monoclinic NbTi2O5 (space group C2)
functional: r2SCAN+U
formation energy per atom: -3.01 eV atom⁻¹